Calculated properties

the aqueous cleavage of the Sc-O bond of Sc(OH)F(H2O)-OSc(OH)2(H2O) (a cluster model of Sc2O3) by HF2⁻, 3 further explicit waters, etchant at 1 mol/L, a path on which the metal first binds the new group
functional: PBE0-D3(BJ)/SMD//B3LYP-D4
remark: this method missed its lab check; includes the metal's uptake of water; the metal may hold too few waters; forms with a further bridge, which can be much lower, were left out
Gibbs energy of the reactant complex relative to the separated reactants (25 °C): -62.2 kJ/mol
Gibbs energy of the first transition state relative to the separated reactants (Sc-F forms, 25 °C): -45.4 kJ/mol
Gibbs energy of the third intermediate relative to the separated reactants (with the bond whole and a new group other than water on the metal, 25 °C): -91.6 kJ/mol

Si-O bond breaking by H3PO4(aq) plus H3O⁺(aq) in SiO2 modeled as a Si(OH)3-OSiH3 cluster, associative mechanism, 3 additional explicit waters, preformed etchant complex at 1 mol/L
functional: r2SCAN-D4/SMD//B3LYP-D4
remark: this method missed its lab check
Gibbs energy of the reactant complex relative to the separated reactants (25 °C): 16.1 kJ/mol
Gibbs energy of the first transition state relative to the separated reactants (Si-O forms and 2 H transfers, 25 °C): 65.9 kJ/mol
Gibbs energy of the first intermediate relative to the separated reactants (adduct, 25 °C): 54.7 kJ/mol
Gibbs energy of the second transition state relative to the separated reactants (H transfer, 25 °C): 72.7 kJ/mol
Gibbs energy of the second intermediate relative to the separated reactants (adduct, 25 °C): 67.4 kJ/mol
Gibbs energy of the third transition state relative to the separated reactants (Si-O breaks and H transfer, 25 °C): 70.5 kJ/mol

Ti–O bond cleavage in the titanium silicate cluster model Ti(OH)3–OSi(OH)3 by HF with H3O⁺ in aqueous solution, 3 additional explicit water molecules, 1 M preassociated etchant, incoming ligand binds to the metal first
functional: ωB97M-V/SMD//B3LYP-D4
remark: this method missed its lab check; includes the metal's uptake of water; the metal may hold too few waters; forms with a further bridge, which can be much lower, were left out
Gibbs energy of the reactant complex relative to the separated reactants (25 °C): -27.1 kJ/mol
Gibbs energy of the first intermediate relative to the separated reactants (with the bond whole and a new group other than water on the metal, 25 °C): -69.5 kJ/mol
Gibbs energy of the second intermediate relative to the separated reactants (with the bond whole and a new group other than water on the metal, 25 °C): -47.8 kJ/mol
Gibbs energy of the third transition state relative to the separated reactants (Ti-O breaks, 25 °C): -31.4 kJ/mol
Gibbs energy of the product complex relative to the separated reactants (25 °C): -41.7 kJ/mol

the aqueous cleavage of the Ge-Si bond of GeH2(SiH3)-SiH3 (a cluster model of SiGe) by F⁻, 4 further explicit waters, etchant at 1 mol/L, direct path with no adduct
functional: LC-ωPBE-D3(BJ)/SMD//B3LYP-D4
remark: this method missed its lab check
Gibbs energy of the reactant complex relative to the separated reactants (25 °C): 20.3 kJ/mol
Gibbs energy of the first transition state relative to the separated reactants (Ge-F forms, Ge-O forms and Ge-Si breaks, 25 °C): 183.6 kJ/mol
Gibbs energy of the intermediate relative to the separated reactants (with the bond broken and a new group on the center, 25 °C): 178.9 kJ/mol
Gibbs energy of the second transition state relative to the separated reactants (Ge-F breaks and H transfer, 25 °C): 180.0 kJ/mol
Gibbs energy of the product complex relative to the separated reactants (25 °C): 42.3 kJ/mol

the aqueous cleavage of the Si-N bond of Si(NH2)2F-N(SiH3)2 (a cluster model of silicon nitride) by water (helped by NH3), 3 further explicit waters, etchant at 1 mol/L, associative path
functional: ωB97M-V/SMD//B3LYP-D4
remark: this method missed its lab check
Gibbs energy of the reactant complex relative to the separated reactants (25 °C): 30.2 kJ/mol
Gibbs energy of the first transition state relative to the separated reactants (Si-O forms, 25 °C): 46.6 kJ/mol
Gibbs energy of the first intermediate relative to the separated reactants (adduct, 25 °C): 39.0 kJ/mol
Gibbs energy of the second intermediate relative to the separated reactants (adduct, 25 °C): 26.9 kJ/mol
Gibbs energy of the third intermediate relative to the separated reactants (adduct, 25 °C): -9.3 kJ/mol
Gibbs energy of the fourth intermediate relative to the separated reactants (adduct, 25 °C): 38.4 kJ/mol

the aqueous cleavage of the Al-N bond of AlCl2(H2O)-NH2 (a cluster model of AlN) by acid hydrolysis with H3O⁺, 3 further explicit waters, etchant at 1 mol/L, hydrolysis
functional: r2SCAN-D4/SMD//B3LYP-D4
remark: this method missed its lab check; includes the metal's uptake of water; the metal may hold too few waters
Gibbs energy of the reactant complex relative to the separated reactants (25 °C): -17.1 kJ/mol
Gibbs energy of the transition state relative to the separated reactants (Al-N breaks and H transfer, 25 °C): 40.5 kJ/mol
Gibbs energy of the product complex relative to the separated reactants (25 °C): -22.4 kJ/mol

H3O⁺-mediated Si–O bond hydrolysis in Si(GeH3)3–OH (SiGe cluster model) in aqueous solution, plus 3 explicit H2O, etchant conc. 1 M, proceeding associatively
functional: r2SCAN-D4/SMD//B3LYP-D4
remark: this method missed its lab check; probably too high, as the hydronium must stay beside the bond
Gibbs energy of the reactant complex relative to the separated reactants (25 °C): 28.1 kJ/mol
Gibbs energy of the intermediate relative to the separated reactants (adduct, 25 °C): 71.3 kJ/mol
Gibbs energy of the product complex relative to the separated reactants (25 °C): 23.6 kJ/mol

the aqueous oxidation of the Si-Ge bond of SiH2(GeH3)-GeH3 (a cluster model of SiGe) by HO2⁻, 4 further explicit waters, etchant at 1 mol/L, multistep oxidation
functional: PBE0-D3(BJ)/SMD//B3LYP-D4
remark: this method missed its lab check
Gibbs energy of the reactant complex relative to the separated reactants (25 °C): 21.9 kJ/mol
Gibbs energy of the first transition state relative to the separated reactants (Si-O forms, 25 °C): 40.6 kJ/mol
Gibbs energy of the intermediate relative to the separated reactants (adduct, 25 °C): 21.5 kJ/mol
Gibbs energy of the second transition state relative to the separated reactants (Ge-O forms, Si-Ge breaks, O-O breaks and H transfer, 25 °C): 43.6 kJ/mol
Gibbs energy of the product complex relative to the separated reactants (25 °C): -400.0 kJ/mol

cleavage of the Si–C bond in Si(OH)3-CH3, a molecular model of low-k organosilicate glass, by the OH⁻ ion in water, plus 2 explicit H2O, etchant conc. 1 M, proceeding associatively
functional: r2SCAN-D4/SMD//B3LYP-D4
remark: this method missed its lab check
Gibbs energy of the reactant complex relative to the separated reactants (25 °C): -13.9 kJ/mol
Gibbs energy of the first transition state relative to the separated reactants (Si-O forms, 25 °C): 36.9 kJ/mol
Gibbs energy of the intermediate relative to the separated reactants (adduct, 25 °C): 27.6 kJ/mol
Gibbs energy of the second transition state relative to the separated reactants (Si-C breaks and H transfer, 25 °C): 113.0 kJ/mol
Gibbs energy of the product complex relative to the separated reactants (25 °C): -104.2 kJ/mol

H3O⁺-mediated Ge–O bond hydrolysis in Ge(OGeH3)(OH)2–OGeH3 (GeO2 cluster model) in aqueous solution, plus 3 explicit H2O, etchant conc. 1 M, proceeding associatively
functional: LC-ωPBE-D3(BJ)/SMD//B3LYP-D4
remark: this method missed its lab check; probably too high, as the hydronium must stay beside the bond
Gibbs energy of the reactant complex relative to the separated reactants (25 °C): 20.0 kJ/mol
Gibbs energy of the first transition state relative to the separated reactants (Ge-O forms and H transfer, 25 °C): 43.6 kJ/mol
Gibbs energy of the first intermediate relative to the separated reactants (adduct, 25 °C): 39.5 kJ/mol
Gibbs energy of the second intermediate relative to the separated reactants (adduct, 25 °C): 50.5 kJ/mol
Gibbs energy of the third transition state relative to the separated reactants (Ge-O breaks, 25 °C): 51.8 kJ/mol
Gibbs energy of the product complex relative to the separated reactants (25 °C): 28.4 kJ/mol

water attack on the SiN_x model cluster SiF3-N(SiH3)2 in the aqueous phase with rupture of the Si–N bond, no further explicit waters, etchant at 1 mol/L, associative path
functional: LC-ωPBE-D3(BJ)/SMD//B3LYP-D4
remark: this method missed its lab check
Gibbs energy of the reactant complex relative to the separated reactants (25 °C): 21.8 kJ/mol
Gibbs energy of the first transition state relative to the separated reactants (Si-O forms, 25 °C): 28.2 kJ/mol
Gibbs energy of the first intermediate relative to the separated reactants (adduct, 25 °C): 26.0 kJ/mol
Gibbs energy of the second transition state relative to the separated reactants (H transfer, 25 °C): 110.9 kJ/mol
Gibbs energy of the second intermediate relative to the separated reactants (adduct, 25 °C): 0.8 kJ/mol
Gibbs energy of the third transition state relative to the separated reactants (Si-N breaks, 25 °C): 12.6 kJ/mol

the aqueous cleavage of the Si-Si bond of SiH(OH)-SiH2 in the ring SiH(OH)(SiH2)5 (a cluster model of amorphous silicon) by OH⁻, 3 further explicit waters, etchant at 1 mol/L, associative path
functional: r2SCAN-D4/SMD//B3LYP-D4
remark: this method missed its lab check
Gibbs energy of the reactant complex relative to the separated reactants (25 °C): -21.6 kJ/mol
Gibbs energy of the first transition state relative to the separated reactants (Si-O forms, 25 °C): 35.7 kJ/mol
Gibbs energy of the first intermediate relative to the separated reactants (adduct, 25 °C): 6.3 kJ/mol
Gibbs energy of the second transition state relative to the separated reactants (Si-Si breaks, 25 °C): 14.6 kJ/mol
Gibbs energy of the second intermediate relative to the separated reactants (with the bond broken and a new group on the center, 25 °C): -14.6 kJ/mol
Gibbs energy of the third transition state relative to the separated reactants (H transfer, 25 °C): -18.5 kJ/mol

Si-N cleavage reaction in the SiN_x wet etch by aqueous H3PO4 (model cluster Si(NH2)2(OH)-NHSiH3), plus 2 explicit H2O, etchant conc. 1 M, proceeding associatively
functional: r2SCAN-D4/SMD//B3LYP-D4
remark: this method missed its lab check
Gibbs energy of the reactant complex relative to the separated reactants (25 °C): -31.4 kJ/mol
Gibbs energy of the first transition state relative to the separated reactants (Si-O forms and H transfer, 25 °C): -0.7 kJ/mol
Gibbs energy of the first intermediate relative to the separated reactants (adduct, 25 °C): -71.0 kJ/mol
Gibbs energy of the second transition state relative to the separated reactants (Si-O forms, 25 °C): -29.9 kJ/mol
Gibbs energy of the second intermediate relative to the separated reactants (adduct, 25 °C): -45.1 kJ/mol
Gibbs energy of the third transition state relative to the separated reactants (2 H transfers, 25 °C): -35.2 kJ/mol

the aqueous cleavage of the Si-O bond of Si(CH3)(OH)2-OSiH3 (a cluster model of a low-k organosilicate) by H3PO4, 2 further explicit waters, etchant at 1 mol/L, associative path
functional: ωB97M-V/SMD//B3LYP-D4
remark: this method missed its lab check
Gibbs energy of the reactant complex relative to the separated reactants (25 °C): 13.7 kJ/mol
Gibbs energy of the first transition state relative to the separated reactants (Si-O forms, 25 °C): 64.1 kJ/mol
Gibbs energy of the intermediate relative to the separated reactants (adduct, 25 °C): 54.6 kJ/mol
Gibbs energy of the second transition state relative to the separated reactants (Si-O breaks and 3 H transfers, 25 °C): 79.4 kJ/mol
Gibbs energy of the product complex relative to the separated reactants (25 °C): 20.3 kJ/mol

HF2⁻-induced cleavage of the Si-C bond of SiF3-CH2Cl in water (cluster model of an as-deposited or plasma-treated low-k film), plus 3 explicit H2O, etchant conc. 1 M, proceeding associatively
functional: ωB97M-V/SMD//B3LYP-D4
remark: this method missed its lab check
Gibbs energy of the reactant complex relative to the separated reactants (25 °C): 26.7 kJ/mol
Gibbs energy of the first intermediate relative to the separated reactants (adduct, 25 °C): -16.1 kJ/mol
Gibbs energy of the second transition state relative to the separated reactants (Si-F forms and H transfer, 25 °C): 1.7 kJ/mol
Gibbs energy of the second intermediate relative to the separated reactants (adduct, 25 °C): -11.4 kJ/mol
Gibbs energy of the third transition state relative to the separated reactants (Si-C breaks and 2 H transfers, 25 °C): 69.7 kJ/mol
Gibbs energy of the product complex relative to the separated reactants (25 °C): -149.9 kJ/mol

the aqueous cleavage of the Si-O bond of SiF3-OSi(OH)3 (a cluster model of SiO2) by acid hydrolysis with H3O⁺, 1 further explicit water, etchant at 1 mol/L, associative path
functional: DLPNO-CCSD(T)/CBS//B3LYP-D4 plus ωB97M-V/SMD solvation
remark: this method missed its lab check; with so few waters the separated reactants lie too high, so the etchant seems too reactive
Gibbs energy of the reactant complex relative to the separated reactants (25 °C): 30.5 kJ/mol
Gibbs energy of the first transition state relative to the separated reactants (Si-O forms, 25 °C): 59.3 kJ/mol
Gibbs energy of the first intermediate relative to the separated reactants (adduct, 25 °C): 60.1 kJ/mol
Gibbs energy of the second transition state relative to the separated reactants (2 H transfers, 25 °C): 111.2 kJ/mol
Gibbs energy of the second intermediate relative to the separated reactants (adduct, 25 °C): 80.8 kJ/mol
Gibbs energy of the third transition state relative to the separated reactants (Si-O breaks, 25 °C): 81.2 kJ/mol

wet-etch step in which aqueous OH⁻ breaks the W-O bond of the WO3 cluster model WO2(OH)-OWO2OH, 6 additional explicit water molecules, 1 M etchant, hydrolysis
functional: PBE0-D3(BJ)/SMD//B3LYP-D4
remark: this method missed its lab check; includes the metal's uptake of water; the metal may hold too few waters; forms with a further bridge, which can be much lower, were left out
Gibbs energy of the reactant complex relative to the separated reactants (25 °C): -123.8 kJ/mol
Gibbs energy of the transition state relative to the separated reactants (W-O breaks, 25 °C): -79.5 kJ/mol

aqueous etch step in which H2O cleaves the Ge-Ge bond of Ge(GeH3)2(OH)-GeH3 (cluster model of Ge) with assistance from H3PO4, direct mechanism with no adduct intermediate, 3 additional explicit waters, etchant concentration 1 mol/L
functional: PBE0-D3(BJ)/SMD//B3LYP-D4
remark: this method missed its lab check
Gibbs energy of the reactant complex relative to the separated reactants (25 °C): 16.8 kJ/mol
Gibbs energy of the first transition state relative to the separated reactants (Ge-O forms, Ge-Ge breaks and 2 H transfers, 25 °C): 141.3 kJ/mol
Gibbs energy of the intermediate relative to the separated reactants (with the bond broken and a new group on the center, 25 °C): 133.3 kJ/mol
Gibbs energy of the product complex relative to the separated reactants (25 °C): 21.6 kJ/mol

aqueous reaction of water with the AlP model cluster Al(OH)2(H2O)-PH2 that breaks the Al–P bond, hydrolysis in pure H₂O, 3 explicit waters in addition to the reactants
functional: r2SCAN-D4/SMD//B3LYP-D4
remark: this method missed its lab check; includes the metal's uptake of water; the metal may hold too few waters
Gibbs energy of the reactant complex relative to the separated reactants (25 °C): -24.9 kJ/mol
Gibbs energy of the transition state relative to the separated reactants (Al-P breaks and H transfer, 25 °C): 22.2 kJ/mol
Gibbs energy of the product complex relative to the separated reactants (25 °C): -93.6 kJ/mol

attack of HF2⁻(aq) that breaks the Hf–O bond of Hf(OSiH3)2(OH)-OSiH3 (a cluster representing hafnium silicate), 3 additional explicit water molecules, 1 M etchant, pathway in which the metal first binds the incoming group
functional: r2SCAN-D4/SMD//B3LYP-D4
remark: this method missed its lab check; includes the metal's uptake of water; the metal may hold too few waters; forms with a further bridge, which can be much lower, were left out
Gibbs energy of the reactant complex relative to the separated reactants (25 °C): -55.4 kJ/mol
Gibbs energy of the first transition state relative to the separated reactants (Hf-F forms, 25 °C): -11.5 kJ/mol
Gibbs energy of the first intermediate relative to the separated reactants (with the bond whole and a new group other than water on the metal, 25 °C): -84.1 kJ/mol
Gibbs energy of the second transition state relative to the separated reactants (Hf-F forms, 25 °C): -50.2 kJ/mol
Gibbs energy of the second intermediate relative to the separated reactants (with the bond whole and a new group other than water on the metal, 25 °C): -110.3 kJ/mol
Gibbs energy of the third transition state relative to the separated reactants (H transfer, 25 °C): -91.8 kJ/mol

the aqueous cleavage of the Si-Sb bond of SiF3-SbH2 (a cluster model of antimony-doped silicon) by HF2⁻, 3 further explicit waters, etchant at 1 mol/L, associative path
functional: ωB97M-V/C-PCM//B3LYP-D4
remark: this method missed its lab check
Gibbs energy of the reactant complex relative to the separated reactants (25 °C): 27.5 kJ/mol
Gibbs energy of the first transition state relative to the separated reactants (Si-F forms, 25 °C): 28.2 kJ/mol
Gibbs energy of the first intermediate relative to the separated reactants (adduct, 25 °C): -12.7 kJ/mol
Gibbs energy of the second transition state relative to the separated reactants (Si-F forms and H transfer, 25 °C): 4.9 kJ/mol
Gibbs energy of the second intermediate relative to the separated reactants (adduct, 25 °C): -5.5 kJ/mol
Gibbs energy of the third intermediate relative to the separated reactants (with the bond broken and a new group on the center, 25 °C): -23.0 kJ/mol

aqueous reaction of water with the V2O5 model cluster VO(OH)2-OVO(OH)2 that breaks the V–O bond, hydrolysis in pure H₂O, 3 explicit waters in addition to the reactants
functional: PBE0-D3(BJ)/SMD//B3LYP-D4
remark: this method missed its lab check; includes the metal's uptake of water; the metal may hold too few waters; forms with a further bridge, which can be much lower, were left out
Gibbs energy of the reactant complex relative to the separated reactants (25 °C): 20.8 kJ/mol
Gibbs energy of the transition state relative to the separated reactants (V-O breaks, 25 °C): 56.1 kJ/mol

the aqueous cleavage of the Si-N bond of Si(NHSiH3)F2-NHSiH3 (a cluster model of silicon nitride) by two HF, 3 further explicit waters, etchant at 1 mol/L, its parts already together, associative path
functional: LC-ωPBE-D3(BJ)/SMD//B3LYP-D4
remark: this method missed its lab check
Gibbs energy of the reactant complex relative to the separated reactants (25 °C): 32.0 kJ/mol
Gibbs energy of the first transition state relative to the separated reactants (Si-F forms and H transfer, 25 °C): 45.7 kJ/mol
Gibbs energy of the first intermediate relative to the separated reactants (adduct, 25 °C): 24.2 kJ/mol
Gibbs energy of the second intermediate relative to the separated reactants (adduct, 25 °C): -1.8 kJ/mol
Gibbs energy of the third intermediate relative to the separated reactants (adduct, 25 °C): 17.8 kJ/mol
Gibbs energy of the fourth intermediate relative to the separated reactants (adduct, 25 °C): -37.1 kJ/mol

Si-N cleavage reaction in the SiN_x wet etch by aqueous H3PO4 (model cluster Si(NH2)3-NH2), plus 6 explicit H2O, etchant conc. 1 M, proceeding associatively
functional: r2SCAN-D4/SMD//B3LYP-D4
remark: this method missed its lab check
Gibbs energy of the reactant complex relative to the separated reactants (25 °C): -26.5 kJ/mol
Gibbs energy of the first transition state relative to the separated reactants (Si-O forms and H transfer, 25 °C): -1.9 kJ/mol
Gibbs energy of the intermediate relative to the separated reactants (adduct, 25 °C): -90.1 kJ/mol
Gibbs energy of the second transition state relative to the separated reactants (Si-N breaks, 25 °C): -43.1 kJ/mol
Gibbs energy of the product complex relative to the separated reactants (25 °C): -111.7 kJ/mol

the aqueous cleavage of the Al-P bond of Al(OH)2(H2O)-PH2 (a cluster model of AlP) by HCl, 3 further explicit waters, etchant at 1 mol/L, its parts already together, a path on which the metal first binds the new group
functional: LC-ωPBE-D3(BJ)/SMD//B3LYP-D4
remark: this method missed its lab check; includes the metal's uptake of water; the metal may hold too few waters
Gibbs energy of the reactant complex relative to the separated reactants (25 °C): -27.1 kJ/mol
Gibbs energy of the first transition state relative to the separated reactants (Al-Cl forms, 25 °C): -5.4 kJ/mol
Gibbs energy of the first intermediate relative to the separated reactants (with the bond whole and a new group other than water on the metal, 25 °C): -34.5 kJ/mol
Gibbs energy of the second transition state relative to the separated reactants (H transfer, 25 °C): 4.1 kJ/mol
Gibbs energy of the second intermediate relative to the separated reactants (with the bond whole and a new group other than water on the metal, 25 °C): -74.6 kJ/mol
Gibbs energy of the product complex relative to the separated reactants (25 °C): -99.3 kJ/mol

acetic-acid cleavage of the Si–N bond in SiF3–N(SiH3)2 (Si3N4 cluster model) in aqueous solution, plus 3 explicit H2O, etchant conc. 1 M, proceeding associatively
functional: PBE0-D3(BJ)/SMD//B3LYP-D4
remark: this method missed its lab check
Gibbs energy of the reactant complex relative to the separated reactants (25 °C): 31.2 kJ/mol
Gibbs energy of the first intermediate relative to the separated reactants (adduct, 25 °C): 12.9 kJ/mol
Gibbs energy of the second intermediate relative to the separated reactants (adduct, 25 °C): 12.4 kJ/mol
Gibbs energy of the third transition state relative to the separated reactants (2 H transfers, 25 °C): 43.7 kJ/mol
Gibbs energy of the third intermediate relative to the separated reactants (adduct, 25 °C): 14.9 kJ/mol
Gibbs energy of the fourth transition state relative to the separated reactants (Si-O forms and 3 H transfers, 25 °C): 44.0 kJ/mol

aqueous-phase H3PO4 attack that cleaves the Sc–O bond of the Sc-silicate model cluster Sc(OH)2(H2O)-OSi(OH)3, 3 additional explicit water molecules, 1 M etchant, pathway in which the metal first binds the incoming group
functional: ωB97M-V/C-PCM//B3LYP-D4
remark: this method missed its lab check; includes the metal's uptake of water; the metal may hold too few waters; forms with a further bridge, which can be much lower, were left out
Gibbs energy of the reactant complex relative to the separated reactants (25 °C): -78.0 kJ/mol
Gibbs energy of the first transition state relative to the separated reactants (Sc-O forms, 25 °C): -60.7 kJ/mol
Gibbs energy of the first intermediate relative to the separated reactants (with the bond whole and a new group other than water on the metal, 25 °C): -126.4 kJ/mol
Gibbs energy of the second transition state relative to the separated reactants (H transfer, 25 °C): -87.2 kJ/mol
Gibbs energy of the second intermediate relative to the separated reactants (with the bond whole and a new group other than water on the metal, 25 °C): -94.5 kJ/mol
Gibbs energy of the third transition state relative to the separated reactants (Sc-O breaks, 25 °C): -73.0 kJ/mol

Si-O bond cleavage of cluster Si(CF3)(OH)2-OSiH3 (modelling a low-k film or a silane monolayer) by aqueous F⁻, plus 3 explicit H2O, etchant conc. 1 M, proceeding associatively
functional: PBE0-D3(BJ)/SMD//B3LYP-D4
remark: this method missed its lab check
Gibbs energy of the reactant complex relative to the separated reactants (25 °C): 0.3 kJ/mol
Gibbs energy of the first transition state relative to the separated reactants (Si-F forms, 25 °C): 23.2 kJ/mol
Gibbs energy of the intermediate relative to the separated reactants (adduct, 25 °C): -13.3 kJ/mol
Gibbs energy of the second transition state relative to the separated reactants (Si-O breaks, 25 °C): 56.0 kJ/mol
Gibbs energy of the product complex relative to the separated reactants (25 °C): -0.5 kJ/mol

aqueous Si-O bond scission in Si(OSiH3)(CH3)2-OSiH3 (low-k OSG cluster model) by 2 HF, reactants plus 3 explicit H2O, preformed etchant complex conc. 1 M, direct non-adduct route
functional: LC-ωPBE-D3(BJ)/SMD//B3LYP-D4
remark: this method missed its lab check
Gibbs energy of the reactant complex relative to the separated reactants (25 °C): 31.8 kJ/mol
Gibbs energy of the transition state relative to the separated reactants (Si-F forms, Si-O breaks and 5 H transfers, 25 °C): 80.9 kJ/mol
Gibbs energy of the product complex relative to the separated reactants (25 °C): 28.3 kJ/mol

aqueous cleavage of the Si-H bond of Si(OH)-H on an edge of a ten-atom cage cut from silicon and capped with H, as on a (100) face (a cluster model of silicon) by acid hydrolysis with H3O⁺, direct mechanism with no adduct intermediate, 3 additional explicit waters, etchant concentration 1 mol/L
functional: ωB97M-V/SMD//B3LYP-D4
remark: this method missed its lab check; probably too high, as the hydronium must stay beside the bond
Gibbs energy of the reactant complex relative to the separated reactants (25 °C): 28.0 kJ/mol
Gibbs energy of the transition state relative to the separated reactants (Si-O forms, Si-H breaks and H transfer, 25 °C): 117.6 kJ/mol
Gibbs energy of the product complex relative to the separated reactants (25 °C): -36.1 kJ/mol

wet-etch step in which aqueous HF2⁻ breaks the Ta-O bond of the Ta2O5 cluster model TaO(OH)2-OTaO(OH)2, 1 further explicit water, [etchant] = 1 M, path with the metal binding the incoming group first
functional: ωB97M-V/SMD//B3LYP-D4
remark: this method missed its lab check; includes the metal's uptake of water; the metal may hold too few waters; with so few waters the separated reactants lie too high, so the etchant seems too reactive; forms with a further bridge, which can be much lower, were left out
Gibbs energy of the reactant complex relative to the separated reactants (25 °C): -15.9 kJ/mol
Gibbs energy of the first transition state relative to the separated reactants (Ta-F forms, 25 °C): -11.4 kJ/mol
Gibbs energy of the first intermediate relative to the separated reactants (with the bond whole and a new group other than water on the metal, 25 °C): -78.6 kJ/mol
Gibbs energy of the second transition state relative to the separated reactants (Ta-F forms and H transfer, 25 °C): -59.0 kJ/mol
Gibbs energy of the second intermediate relative to the separated reactants (with the bond whole and a new group other than water on the metal, 25 °C): -130.5 kJ/mol
Gibbs energy of the third transition state relative to the separated reactants (Ta-O breaks, 25 °C): -69.9 kJ/mol

Ga-N bond breaking by HCl(aq) in GaN modeled as a GaF2(H2O)-NHGa(OH)2(H2O) cluster, 3 additional explicit water molecules, 1 M preassociated etchant, incoming ligand binds to the metal first
functional: ωB97M-V/SMD//B3LYP-D4
remark: this method missed its lab check; includes the metal's uptake of water; the metal may hold too few waters; forms with a further bridge, which can be much lower, were left out
Gibbs energy of the reactant complex relative to the separated reactants (25 °C): -45.5 kJ/mol
Gibbs energy of the first transition state relative to the separated reactants (Ga-Cl forms, 25 °C): -21.3 kJ/mol
Gibbs energy of the intermediate relative to the separated reactants (with the bond whole and a new group other than water on the metal, 25 °C): -45.0 kJ/mol
Gibbs energy of the second transition state relative to the separated reactants (Ga-N breaks and H transfer, 25 °C): 12.5 kJ/mol
Gibbs energy of the product complex relative to the separated reactants (25 °C): -62.6 kJ/mol